* trigonal HfSnS₂Se₂ [P3m1], P = 2 GPa: optB88-vdW frequency of the lowest Γ-point optical mode (negative values denote imaginary frequencies) 35.05 cm-1
* trigonal HfTa₂CN₂ [P3m1]: SevenNet-0 (machine-learned potential) frequency of the lowest Γ-point optical mode (negative values denote imaginary frequencies) 71.69 cm-1
* tetragonal TlGaBi₂ [P4/mmm]: PET-MAD-S 1.6 (machine-learned potential) (remark: doubtful: it relaxed to a cell whose proportions differ from the given one's by over 8%) frequency of the lowest Γ-point optical mode (negative values denote imaginary frequencies) 21.31 cm-1
* rhombohedral BiAsSTe₂ [R3m], using the BiSbSTe₂ cell parameters: MACE-MPA-0+D3(BJ) (machine-learned potential) frequency of the lowest Γ-point optical mode (negative values denote imaginary frequencies) 27.08 cm-1
* 2H-copper aluminum oxide: CHGNet 0.3.0 (machine-learned potential) frequency of the lowest Γ-point optical mode (negative values denote imaginary frequencies) 59.08 cm-1
* monoclinic Sb₄S₃Se₃ [Pm]: PET-MAD-S 1.6+D3(BJ) (machine-learned potential) frequency of the lowest Γ-point optical mode (negative values denote imaginary frequencies) 23.24 cm-1
* ScCu2InO4 [C2/m], +3% uniaxial strain along [001], other dimensions held: PBEsol frequency of the lowest Γ-point optical mode (negative values denote imaginary frequencies) 68.13 cm-1
* Cs2Au2Br5F [Fmm2]: PET-MAD-S 1.6 (machine-learned potential) frequency of the lowest Γ-point optical mode (negative values denote imaginary frequencies) -36.38 cm-1
* 4H-copper, uniaxial strain ε = +1% along [112̄0]: GFN1-xTB (tight binding) frequency of the lowest Γ-point optical mode (negative values denote imaginary frequencies) 47.59 cm-1
* triclinic K₄TeO₅ [P1̄]: SevenNet-0 (machine-learned potential) frequency of the lowest Γ-point optical mode (negative values denote imaginary frequencies) 23.17 cm-1
* NaP2BiSe6 [P21]: PET-OMat-S (machine-learned potential) frequency of the lowest Γ-point optical mode (negative values denote imaginary frequencies) 26.30 cm-1
* tetragonal YLi₂B₂C [I4/mmm]: PET-OMat-S (machine-learned potential) frequency of the lowest Γ-point optical mode (negative values denote imaginary frequencies) 110.2 cm-1
* orthorhombic ZrTi₃Si₄ [Pmm2]: PET-OMat-S (machine-learned potential) frequency of the lowest Γ-point optical mode (negative values denote imaginary frequencies) 60.88 cm-1
* gallium nitride, ε_biax = -1.5% in the (112̄0) plane: PBEsol frequency of the lowest Γ-point optical mode (negative values denote imaginary frequencies) 133.9 cm-1
* cubic cadmium selenide [F4̄3m], uniaxial strain ε = +1.5% along [001]: bond-order (force field) frequency of the lowest Γ-point optical mode (negative values denote imaginary frequencies) 224.9 cm-1
* cubic YHfFe₄ [F4̄3m]: PET-OMat-S (machine-learned potential) frequency of the lowest Γ-point optical mode (negative values denote imaginary frequencies) 126.9 cm-1